DFT results

According to r²SCAN, Ca3NbN3 [Cmcm] has a hole Fröhlich coupling constant of 1.68, a hole-polaron binding energy Eb of 87 meV, a m_pol (holes) of 1.3 m0 and an average ħω_LO of 48 meV. At the r²SCAN+U+rVV10 level, orthorhombic dimolybdenum pentoxide (Mo2O5) [Pmmn, #59] (T/K = 600) shows a 3rd-order/2nd-order force ratio in percent for thermal displacements with classical statistics of 21, a four-phonon percentage of the total scattering rate of heat-carrying phonons of 15 and an off-diagonal contribution to lattice thermal conductivity in percent of 7. According to r²SCAN, trigonal Ba2(BO3)I [P-3m1, #164] has a temperature coefficient of the conduction band edge at 300 K (fixed lattice) of -0.47 meV/K, a conduction band edge shift due to zero-point motion in a fixed cell of -124 meV and a CBM renormalization at 300 K without thermal expansion of -226 meV. According to r²SCAN, tetragonal BaHg2O2Cl2 [P4/mbm, #127] (T/K = 300) has a Λ_median of heat-carrying phonons of 20 nm, a median vg of heat-carrying phonons of 1.5 km s⁻¹ and a median lifetime of heat-carrying phonons of 11 ps. At the r²SCAN level, monoclinic LaTiNbO6 [C2, #5] (remark: signs depend on the cell's orientation) shows an ionic Pockels coefficient r12 of -1.00 pm/V, an ionic Pockels coefficient r52 of 0.80 pm/V, an ionic Pockels coefficient r43 of -0.55 pm/V, an ionic Pockels coefficient r41 of 0.63 pm/V, an ionic Pockels coefficient r22 of -0.52 pm/V and an ionic Pockels coefficient r63 of 0.18 pm/V. According to r²SCAN, trirutile-type Al2TeO6 (T/K = 600) has a phonon frequency at which cumulative κ_lat reaches 50% of the total of 123 cm^-1 and a phonon frequency at which cumulative κ_lat reaches 90% of the total of 372 cm^-1. At the r²SCAN with spin–orbit coupling level, CuAu-ordered copper aluminum selenide shows a Seebeck coefficient at zero doping and T = 900 K of -486 μV/K. At the r²SCAN+rVV10 and r²SCAN level, tetragonal niobium oxide tribromide (NbOBr3) [P-42_1m, #113] shows a band center of the strongest IR absorption of 619 cm^-1, an intensity of the strongest IR band of 3362 km/mol, a summed IR intensity ΣI_IR of 4154 km/mol and a highest polar LO phonon frequency of 820 cm^-1.